Simulation summary

Within LAK on r2SCAN geometries, an O atom (bonded to 1 Ga and 3 Zn; 3.76 Å from the defect) at an O vacancy (charge +2; the missing O was bonded to 1 In, 1 Ga and 1 Zn; nearest metals Ga at 2.2 Å, In at 2.3 Å, Zn at 2.3 Å, Zn at 2.7 Å and Zn at 3.2 Å) in melt-quenched amorphous InGaZnO4 (quench rate 3 K/ps) (remark: such values missed their lab check; a learned potential made the glass) is found to have an oxygen-17 quadrupolar coupling C_Q of -3.03 MHz.
An O atom (bonded to 4 In at 2.10 to 2.31 Å) (the lower in coupling of 2 such) in amorphous indium gallium oxide with an atomic In:Ga ratio of 3:1 (defect-free, quenched sample 4) was studied in LAK on r2SCAN geometries (remark: such values missed their lab check; a learned potential made the glass), where its oxygen-17 quadrupolar coupling C_Q equals -2.11 MHz.
An O atom (bonded to 3 In at 2.08 to 2.13 Å) in amorphous indium zinc oxide with an atomic In:Zn ratio of 5:1 (defect-free, quenched sample 2) was studied in r2SCAN meta-GGA (remark: such values missed their lab check; a learned potential made the glass), where its oxygen-17 quadrupolar coupling C_Q equals 4.24 MHz and its quadrupolar asymmetry parameter ηQ equals 0.08.
Within LAK on r2SCAN geometries, an O atom (bonded to 1 In and 2 Ga; 3.28 Å from the defect) at an O vacancy holding one H (charge +1; as H on metal; the missing O was bonded to 2 Ga and 1 Zn; nearest metals Ga at 1.9 Å, Zn at 1.9 Å, Ga at 2.4 Å, Ga at 2.4 Å and Ga at 3.4 Å) in a-InGaZnO (In:Ga:Zn = 2:1:1) (remark: such values missed their lab check; a learned potential made the glass) is found to have an oxygen-17 quadrupolar coupling C_Q of 3.72 MHz.
An O atom (bonded to 1 In and 2 Ga; to 1 In and 3 Ga without the defect; 2.78 Å from the defect) at an O vacancy (charge 0; the missing O was bonded to 2 In and 2 Ga; nearest metals In at 2.0 Å, In at 2.0 Å, Ga at 2.1 Å, Ga at 2.5 Å and Ga at 3.1 Å) in amorphous In-Ga oxide (In:Ga = 1:5) was studied in r2SCAN meta-GGA (remark: such values missed their lab check; a learned potential made the glass), where its oxygen-17 quadrupolar coupling C_Q equals 4.02 MHz and its quadrupolar asymmetry parameter ηQ equals 0.82.
An O atom (bonded to 2 In and 1 Zn; 2.63 Å from the defect) at interstitial H (charge +1; as a hydroxyl; nearest metals In at 2.6 Å, In at 2.6 Å, In at 2.7 Å, In at 2.8 Å and Zn at 3.5 Å) in a-InGaZnO (In:Ga:Zn = 5:1:6) was studied in r2SCAN meta-GGA (remark: such values missed their lab check; a learned potential made the glass; includes a lasting rearrangement of the glass; the sign means little, as η is near 1), where its oxygen-17 quadrupolar coupling C_Q equals -5.13 MHz and its quadrupolar asymmetry parameter ηQ equals 0.91.
Within r2SCAN meta-GGA, an O atom (bonded to 1 In and 3 Zn; 3.79 Å from the defect) at an O vacancy holding one H (charge +1; as H on metal; the missing O was bonded to 2 In and 1 Ga; nearest metals In at 2.0 Å, In at 2.4 Å, Ga at 2.4 Å, Ga at 3.2 Å and Zn at 3.5 Å) in amorphous In-Ga-Zn oxide (In:Ga:Zn = 3:1:2) (remark: such values missed their lab check; a learned potential made the glass) is found to have an oxygen-17 quadrupolar coupling C_Q of 3.10 MHz and a quadrupolar asymmetry parameter ηQ of 0.47.
An O atom (bonded to 1 In, 2 Ga and 1 Zn; 3.15 Å from the defect) at an O vacancy (charge 0; the missing O was bonded to 1 Ga and 3 Zn; nearest metals Zn at 1.4 Å, Zn at 1.6 Å, Zn at 2.0 Å, Ga at 2.5 Å and Zn at 2.9 Å) in a-InGaZnO (In:Ga:Zn = 1:3:6) was studied in HSE06 on r2SCAN geometries (remark: such values missed their lab check; a learned potential made the glass), where its oxygen-17 quadrupolar coupling C_Q equals 3.89 MHz.
Within HSE06 on r2SCAN geometries, an O atom (bonded to 2 In and 2 Zn; to 3 In and 1 Zn without the defect; 2.39 Å from the defect) at an O vacancy (charge 0; the missing O was bonded to 1 In and 3 Zn; nearest metals Zn at 1.5 Å, Zn at 1.7 Å, Zn at 1.7 Å, Zn at 2.7 Å and In at 3.0 Å) in amorphous indium zinc oxide with an atomic In:Zn ratio of 1:1 (remark: such values missed their lab check; a learned potential made the glass; it may ionize in a larger cell; includes a lasting rearrangement of the glass) is found to have an oxygen-17 quadrupolar coupling C_Q of -2.45 MHz.
Within r2SCAN meta-GGA, an O atom (bonded to 2 Ga and 2 Zn; 3.07 Å from the defect) at interstitial H (charge -1; as H on metal; nearest metals Ga at 1.6 Å, Zn at 1.8 Å, Ga at 2.9 Å, Ga at 3.2 Å and Zn at 3.2 Å) in amorphous gallium zinc oxide with an atomic Ga:Zn ratio of 2:1 (remark: such values missed their lab check; a learned potential made the glass; usually not the lowest form at this charge; includes a lasting rearrangement of the glass) is found to have an oxygen-17 quadrupolar coupling C_Q of 3.17 MHz and a quadrupolar asymmetry parameter ηQ of 0.62.
An O atom (bonded to 1 In and 3 Zn; 3.47 Å from the defect) at interstitial H (charge -1; as a hydroxyl; nearest metals In at 2.4 Å, Zn at 2.5 Å, Zn at 2.6 Å, Zn at 2.8 Å and Zn at 2.9 Å) in amorphous indium zinc oxide with an atomic In:Zn ratio of 1:3 was studied in HSE06 on r2SCAN geometries (remark: such values missed their lab check; a learned potential made the glass; it may ionize in a larger cell; metals trap two of the electrons, and in HSE06 such forms are almost never as stable as charge +1; includes a lasting rearrangement of the glass; the sign means little, as η is near 1), where its oxygen-17 quadrupolar coupling C_Q equals -3.45 MHz.
Within r2SCAN meta-GGA, an O atom (bonded to 1 In and 3 Zn at 1.94 to 2.17 Å) in a-InGaZnO (In:Ga:Zn = 1:3:2) (defect-free, quenched sample 1) (remark: such values missed their lab check; a learned potential made the glass) is found to have an oxygen-17 quadrupolar coupling C_Q of 1.46 MHz and a quadrupolar asymmetry parameter ηQ of 0.36.
An O atom (bonded to 3 In and 1 Zn; 2.44 Å from the defect) at interstitial H (charge +1; as a hydroxyl; nearest metals Zn at 2.2 Å, In at 2.5 Å, In at 2.6 Å, In at 2.7 Å and In at 2.9 Å) in a-InGaZnO (In:Ga:Zn = 10:1:1) was studied in r2SCAN meta-GGA (remark: such values missed their lab check; a learned potential made the glass), where its oxygen-17 quadrupolar coupling C_Q equals 3.04 MHz and its quadrupolar asymmetry parameter ηQ equals 0.40.
An O atom (bonded to 4 In at 2.12 to 2.24 Å) in amorphous indium zinc oxide with an atomic In:Zn ratio of 2:1 (defect-free, quenched sample 2) was studied in LAK on r2SCAN geometries (remark: such values missed their lab check; a learned potential made the glass), where its oxygen-17 quadrupolar coupling C_Q equals -1.94 MHz.
Within HSE06 on r2SCAN geometries, an O atom (neighbours Ga at 1.82 Å (which has 3 O), Ga at 1.89 Å (4 O), Zn at 1.93 Å (3 O); 2.92 Å from the defect) at an O vacancy (charge +2; the missing O was bonded to 2 Ga and 2 Zn; nearest metals Ga at 2.5 Å, Zn at 2.6 Å, Zn at 3.0 Å, Ga at 3.1 Å and Zn at 3.1 Å) in amorphous gallium zinc oxide with an atomic Ga:Zn ratio of 1:1 (remark: such values missed their lab check; a learned potential made the glass) is found to have an oxygen-17 quadrupolar coupling C_Q of 6.87 MHz and a quadrupolar asymmetry parameter ηQ of 0.10.
An O atom (bonded to 3 Ga; 3.32 Å from the defect) at an O vacancy holding two H (charge 0; as two H on metals; the missing O was bonded to 3 In; nearest metals In at 2.1 Å, In at 2.1 Å, In at 2.1 Å, Ga at 3.2 Å and Zn at 3.7 Å) in a-InGaZnO (In:Ga:Zn = 1:2:1) was studied in LAK on r2SCAN geometries (remark: such values missed their lab check; a learned potential made the glass), where its oxygen-17 quadrupolar coupling C_Q equals 5.85 MHz.
Within HSE06 on r2SCAN geometries, an O atom (neighbours Ga at 1.88 Å (which has 3 O), Ga at 1.93 Å (5 O), Ga at 1.98 Å (5 O), Ga at 2.27 Å (5 O); 2.89 Å from the defect) at interstitial H (charge -1; as H on metal; nearest metals Ga at 1.5 Å, Ga at 2.9 Å, Ga at 2.9 Å, Ga at 3.0 Å and Ga at 3.0 Å) in Ga2O3 in the amorphous state (remark: such values missed their lab check; a learned potential made the glass; usually not the lowest form at this charge; includes a lasting rearrangement of the glass) is found to have an oxygen-17 quadrupolar coupling C_Q of 3.35 MHz and a quadrupolar asymmetry parameter ηQ of 0.34.
Within HSE06 on r2SCAN geometries, an O atom (bonded to 1 In and 2 Zn at 1.95 to 2.05 Å) in amorphous In-Ga-Zn oxide (In:Ga:Zn = 1:1:2) (defect-free, quenched sample 6) (remark: such values missed their lab check; a learned potential made the glass) is found to have an oxygen-17 quadrupolar coupling C_Q of 5.82 MHz.
An O atom (bonded to 3 In and 1 Zn at 2.15 to 2.32 Å) in a-InGaZnO (In:Ga:Zn = 1:1:4) (defect-free, quenched sample 4) was studied in HSE06 on r2SCAN geometries (remark: such values missed their lab check; a learned potential made the glass), where its oxygen-17 quadrupolar coupling C_Q equals 2.60 MHz.
Within r2SCAN meta-GGA, an O atom (bonded to 2 In and 2 Ga; to 1 In and 2 Ga without the defect; 3.98 Å from the defect) at interstitial H (charge -1; as a hydroxyl; nearest metals In at 2.4 Å, In at 2.5 Å, Ga at 2.9 Å, Ga at 2.9 Å and In at 3.1 Å) in amorphous In-Ga-Zn oxide (In:Ga:Zn = 4:2:3) (remark: such values missed their lab check; a learned potential made the glass; it may ionize in a larger cell; metals trap two of the electrons, and in HSE06 such forms are almost never as stable as charge +1; includes a lasting rearrangement of the glass) is found to have an oxygen-17 quadrupolar coupling C_Q of 2.60 MHz and a quadrupolar asymmetry parameter ηQ of 0.47.